DFT-PBE gives a freestanding sheet of V2MoO8 (uniaxial ε = +0.5% along the shortest lattice translation) an effective mass of electrons of 0.93 m_0. DFT-PBE predicts that cubic Sc2Sn2O7 [Fd-3m, no. 227] has an effective mass of electrons of 0.41 m_0. DFT-PBE gives tetragonal ordered Sr0.5Ca0.5TiO3 [P4/mmm, no. 123] an effective mass of electrons of 0.57 m_0. DFT-PBE predicts that GeSiO4 [P21/c] (+2% uniaxial strain along [001]) has an effective mass of electrons of 0.33 m_0. DFT-PBEsol predicts that orthorhombic K2CuAs [Cmcm, no. 63] (pressurized to 1.5 GPa) has an effective mass of electrons of 0.36 m_0. DFT (LDA) gives orthorhombic HfSnO4 [Cmmm, no. 65] an effective mass of electrons of 0.36 m_0. DFT (LDA) predicts that CaHf2O5 [Cmcm] (-0.75% biaxial strain in the (001) plane) (remark: doubtful) has an effective mass of electrons of 2.36 m_0. DFT-PBEsol predicts that tetragonal LiBiCr4O8 [I-4m2, no. 119] (uniaxial ε_[100] = +3.6%, ε_⊥ = 0) has an effective mass of electrons of 0.78 m_0.